Computed values

formula & space group & case & theory & remark & result \\
\hline
IrRhZnSi & F-43m & (110) surface, 4.2 Å film & r2SCAN+D3(BJ)+SOC & - & work function 4.9 eV \\
tetragonal ScPt5Ge & #123 & - & hybrid DFT (HSE06) & - & density of states within about 0.4 eV of the Fermi level 0.264 states/eV per atom \\
Ni3CuAl2 & Cmmm & (100) surface, 6.9 Å film & HSE12s & doubtful: it includes the strain energy of another functional's geometry & surface energy 2.1 J/m² \\
CaCdV2O7 & C2 & - & hybrid DFT (HSE06) & - & mean electron effective mass 1.86 electron masses \\
cubic V2WFe & #225 & neutral W_Fe defect, 32-atom cell, from the pure elements & DFT (PBEsol) & - & formation energy 0.3 eV \\
FePt2Ni5 & Cmmm & neutral O interstitial, 32-atom cell & DFT (PBEsol) & doubtful & net spin moment of the cell 27.36 μB \\
CaTiSb2 & R-3m & Ga substituting for Ti, 1 in 7 & hybrid DFT (HSE06) & - & substitution energy 2.0 eV \\
rhombohedral Sc5Al3N8 & #166 & - & DFT (PBEsol) & - & shear modulus (Hill average) 157.8 GPa; Young's modulus (Hill average) 384.4 GPa; elastic constant C11 456.7 GPa; elastic constant C12 125.7 GPa \\
tetragonal V8Zn & #139 & neutral v_V defect (next to 12 V and 2 Zn), 27-atom cell, Zn-rich & SOGGA11 & doubtful: it includes the strain energy of another functional's geometry & formation energy 1.7 eV \\
rhombohedral Ga4Al3P4As3 & #160 & neutral V_Al defect (site 1 of 3), 42-atom cell, from the pure elements & hybrid DFT (HSE06) & doubtful: it includes the strain energy of another functional's geometry & formation energy 6.2 eV \\
monoclinic AuPd4Sn & #6 & - & DFT (r2SCAN) & - & density of states within about 0.4 eV of the Fermi level 0.451 states/eV per atom \\
orthorhombic Au7AgIn6Sn2 & #25 & neutral In_i defect, 32-atom cell, from the pure elements & optB88-vdW & doubtful: it includes the strain energy of another functional's geometry & formation energy 2.2 eV \\
FePd2Pt2 & Cm & - & r2SCAN+rVV10 & - & density of states within about 0.4 eV of the Fermi level 0.921 states/eV per atom; spin polarisation near the Fermi level -37.10 %; largest spin moment on one atom 3.511 μB; energy of mixing from FePt4 and FePd4 in the I4/m structure -14.83 meV/atom \\
orthorhombic NiO2F & #20 & - & optPBE-vdW & - & density of states within about 0.4 eV of the Fermi level 0.506 states/eV per atom \\
HfSnO4 & Pmmm & Bi substituting for Hf (site 2 of 2), 1 in 4 & r2SCAN+rVV10 & - & substitution energy 9.0 eV \\
monoclinic Na2MgIrO4 & #10 & - & SevenNet-l3i5 (machine-learned potential) & - & shear modulus (Hill average) 52.42 GPa; Young's modulus (Hill average) 134.3 GPa; Poisson's ratio (Hill average) 0.281 \\
monoclinic PtPdS4 & #12 & - & r2SCAN+D3(BJ) & - & bulk modulus 46 GPa \\
trigonal HgZn2S2Se & #156 & (11-20) face, 6.0 Å film & HISS+SOC & - & theoretical band gap 2.9 eV \\
monoclinic Y4Si5Ge & #12 & - & DFT (r2SCAN) & - & volume 20 Å³ per atom \\
monoclinic SiSe2 & #14 & Ir_Si defect (site 2 of 2), 1 in 8 & DFT (PBEsol) & doubtful & net spin moment of the cell 0.108 μB; largest spin moment on one atom 0.051 μB \\
tetragonal Sr2CaLaIr & #123 & Mn_Ir defect, 1 in 6 & DFT (PBEsol) & - & substitution energy 2.6 eV \\
ferropseudobrookite (FeTi2O5) & - & (001) face, 10.0 Å film & HLE16 & - & largest spin moment on one atom 3.664 μB \\
H3OBr & - & neutral V_Br defect in a sheet, 35-atom cell & DFT (r2SCAN) & doubtful & ionization potential 4.6 eV \\
cubic YFeF6 & #225 & (110) face, 8.7 Å film & LDA+U & - & largest spin moment on one atom 4.256 μB \\
Hf2Sn2S3Se5 & P3m1 & - & HSE06+D3(BJ) & - & theoretical widest gap near the Fermi level 1.124 eV; theoretical gap between filled and empty levels 1.124 eV \\
tetragonal Pt2Ag3 & #139 & (101) face, 5.5 Å film & DFT (PBEsol) & doubtful & density of states within about 0.2 eV of the Fermi level 0.728 states/eV per atom \\
tetragonal YMn2Pd9 & #123 & Zn_Pd defect (site 2 of 4), 1 in 18 & DFT (r2SCAN) & not the ground state & density of states within about 0.4 eV of the Fermi level 0.577 states/eV per atom; spin polarisation near the Fermi level -4.70 %; net spin moment of the cell 18.24 μB; largest spin moment on one atom 4.263 μB \\
ScPd6Sb & P4/mmm & Ga substituting for Sb, 1 in 4 & r2SCAN+SOC & - & density of states within about 0.4 eV of the Fermi level 0.415 states/eV per atom \\
monoclinic Sc2HfSiO7 & #8 & - & hybrid DFT (HSE06) & - & lattice constant a 6.523 Å; lattice constant b 8.693 Å; lattice constant c 5.175 Å \\
tetragonal Sc2HfZr5N8 & #139 & - & N12 & - & volume 11 Å³ per atom \\
rhombohedral K4CdCl6 & #167 & Zn_Cd defect, 1 in 4 & DFT (PBEsol) & - & lattice constant a 11.93 Å; lattice constant c 14.75 Å; mean distance from the doped site to its 6 nearest neighbours 2.485 Å; change in volume per atom -1.072 % \\
orthorhombic InGaSb2 & #31 & (010) face, 18.0 Å film & hybrid DFT (HSE06) & doubtful: it includes the strain energy of another functional's geometry & surface energy 0.5 J/m² \\